Calculated properties

| Formula | Space group | Case | Functional | Remark | Result |
|---|---|---|---|---|---|
| FrNa2AsS4 | I-42m | - | PET-MAD-S 1.6 (machine-learned potential) | - | atomic volume 29.5 Å³ per atom |
| BaSr3S2H4 | Cm | - | PBEsol | - | bulk modulus 42 GPa |
| NbCo6Al5 (010) surface | Cmmm | 6.1 Å film | PBEsol | - | average distance from each atom to its closest neighbor 2.443 Å; slab thickness between the outermost nuclei 4.233 Å; shortest nearest-neighbor distance 2.397 Å |
| Ca3Pt2Au | Cmmm | - | PET-MAD-S 1.6 (machine-learned potential) | - | atomic volume 21.6 Å³ per atom |
| InSb3STe5 | Cm | 2D sheet, 1 layer | r²SCAN+D3(BJ) | doubtful | CBM depth below vacuum 4.57 eV |
| La2Pd4InAl (10-10) surface | P-3m1 | 7.8 Å film | PET-OMat-S (machine-learned potential) | - | E_surf 1.17 J m⁻² |
| Mo2Cr2CN3 | P3m1 | vanadium dopant on a chromium site (site 1 of 2), 25% V | r²SCAN | - | density of electronic states g(E) within roughly 0.4 eV on either side of the Fermi level 0.440 states/eV per atom |
| MgZn2Cd3S2Se4 | Cm | - | HSE06 | - | enthalpy of formation -0.91 eV per atom |
| Ba2NbIrO6 | Fm-3m | rubidium dopant on a barium site (Rb_Ba), 1 in 6 | r²SCAN | - | cell parameter a 8.102 Å; average nearest-neighbor distance at the 12-coordinate dopant site 2.890 Å; volumetric strain based on volume per atom -0.812 % |
| RhPtGe (110) surface | F-43m | 8.1 Å film | LDA | doubtful: it includes the strain energy of another functional's geometry | E_surf 1.92 J m⁻² |
| rock-salt InP | - | iridium dopant on an indium site (Ir_In), 6.25% Ir | optB88-vdW | - | density of electronic states g(E) within roughly 0.4 eV on either side of the Fermi level 0.462 states/eV per atom |
| UNiB4 | I4/mmm | carbon dopant on a boron site (C_B) (3-fold site), 1 in 32 | LDA | - | density of electronic states g(E) within roughly 0.4 eV on either side of the Fermi level 0.982 states/eV per atom; spin polarisation in the vicinity of the Fermi level 20.94 %; net magnetic moment of the simulation cell (spin only) 6.444 Bohr magnetons; largest local magnetic moment (spin contribution) 0.702 Bohr magnetons |
| Y5Ni2Sn | Fmmm | neutral tin-on-nickel antisite (Sn_Ni), 32-atom cell | PBEsol | - | density of electronic states g(E) within roughly 0.4 eV on either side of the Fermi level 1.012 states/eV per atom |
| CsSnFBr2 | P21/m | - | HSE06 | - | theoretical minimum direct band gap 3.689 eV |
| Hf2As (10-10) surface | P-62m | 18.7 Å film | PBEsol | - | E_surf 1.57 J m⁻² |
| AuAg3In (11-20) surface | R3m | 10.4 Å film | r²SCAN | - | average distance from each atom to its closest neighbor 2.830 Å; slab thickness between the outermost nuclei 10.02 Å; shortest nearest-neighbor distance 2.765 Å |